First-principles data

When YPtIn2 (space group Cmcm, #63) is calculated with r2SCAN meta-GGA, the bulk modulus is 101 GPa.

We ran r2SCAN meta-GGA on Pr2Co2Al (space group C2/c) and found that its bulk modulus is 66 GPa.

When ScV2Al20 (space group Fd-3m, #227) is calculated with r2SCAN meta-GGA, the bulk modulus is 103 GPa.

When Ti8C4N3 (space group C2/m, #12) is calculated with r2SCAN meta-GGA, the bulk modulus is 250 GPa.

We ran r2SCAN+rVV10 on Cu2VS4 (space group P-42m, #111) and found that its bulk modulus is 29 GPa.

We ran r2SCAN+U on VPO4·2H2O (space group P2_1/c, #14) and found that its bulk modulus is 71 GPa.

We ran r2SCAN+rVV10 on Sr5LaTe6 (space group C2/m, #12) and found that its bulk modulus is 40 GPa.

We ran r2SCAN meta-GGA on NbCrGaC (space group P-3m1, #164) and found that its bulk modulus is 157 GPa.